First-principles data

When Y4Zr in I4/m, #87 is calculated with r²SCAN, the enthalpy of formation is 0.14 eV/atom. When Y2Ga in I4/mcm, #140 is calculated with r²SCAN, the enthalpy of formation is -0.48 eV/atom. We ran r²SCAN+U on Fe4O3F5 in Pc, #7 and found that its enthalpy of formation is -2.16 eV/atom. When cobalt monophosphide (CoP) in Cmc21, #36 is calculated with r²SCAN, the enthalpy of formation is -0.46 eV/atom. As measured, CoP (MnP type, Pnma) has a formation enthalpy of -125.5 kJ/mol (from red phosphorus). When Ca2Rh4InGe3 in P-4m2, #115 is calculated with r²SCAN, the enthalpy of formation is -0.74 eV/atom. We ran r²SCAN on Ni2SnGe in P-6m2, #187 and found that its enthalpy of formation is -0.19 eV/atom. We ran r²SCAN on Ta2NiB2 in Immm, #71 and found that its enthalpy of formation is -0.73 eV/atom. We ran r²SCAN+rVV10 on C10H6N2O4S in P-1, #2 and found that its enthalpy of formation is -0.19 eV/atom. We ran r²SCAN on MgNi4Ga8 in I4/mmm, #139 and found that its enthalpy of formation is -0.27 eV/atom. We ran r²SCAN on LaYGa in Pnma, #62 and found that its enthalpy of formation is -0.53 eV/atom. When Hf2Ga3Al3 in Pmmm, #47 is calculated with r²SCAN, the enthalpy of formation is -0.39 eV/atom. When La2Fe9Al in Cmmm, #65 is calculated with r²SCAN, the enthalpy of formation is 0.05 eV/atom. We ran r²SCAN on Sc3ZnC in R-3c, #167 and found that its enthalpy of formation is -0.53 eV/atom. When Tl3NdY2Se6 in C2/m, #12 is calculated with r²SCAN+rVV10, the enthalpy of formation is -1.60 eV/atom. We ran r²SCAN on SmTiGe in P4/nmm, #129 and found that its enthalpy of formation is -0.78 eV/atom. We ran r²SCAN+rVV10 on BaSrCa2Se4 in P2/m, #10 and found that its enthalpy of formation is -2.33 eV/atom. We ran r²SCAN on Ti2IrPdCu2Al2 in P-4m2, #115 and found that its enthalpy of formation is -0.65 eV/atom. We ran r²SCAN+rVV10 on Rb2KGdCl6 in Fm-3m, #225 and found that its enthalpy of formation is -2.44 eV/atom. When Ca2ZnSi3 in Imm2, #44 is calculated with r²SCAN, the enthalpy of formation is -0.46 eV/atom. We ran r²SCAN on Y2AcS4 in Cmcm, #63 and found that its enthalpy of formation is -2.44 eV/atom. When C14H12CoN4O5 in C2/m, #12 is calculated with r²SCAN+rVV10, the enthalpy of formation is -0.27 eV/atom. We ran r²SCAN on Sr10Cu5W2Mo3O30 in P-1, #2 and found that its enthalpy of formation is -2.44 eV/atom. When NaCu6Se4 in R-3m, #166 is calculated with r²SCAN, the enthalpy of formation is -0.30 eV/atom. We ran r²SCAN+rVV10 on AgScTe3 in P21/m, #11 and found that its enthalpy of formation is -0.64 eV/atom.